DFT results

| compound | theory | shortest nearest-neighbor distance across the interface [Å] | interface dipole potential [eV] |
|---|---|---|---|
| D03 Fe₃Si(100) deposited on orthorhombic AlInN₂(100) [wurtzite (11-20)] | r2SCAN+rVV10 | 1.95 | 0.362 |
| hexagonal Ru(10-10) deposited on trigonal Ag₂BaS₂(10-11) | r2SCAN+rVV10 | 2.40 | 2.09 |
| fcc Cu(111) deposited on ε-GaSe(0001) | r2SCAN+rVV10 | 2.46 | 0.874 |
| Fm-3m Pt(100) on Pa-3 SrN2O6(100) | r2SCAN+rVV10 | 2.12 | 0.149 |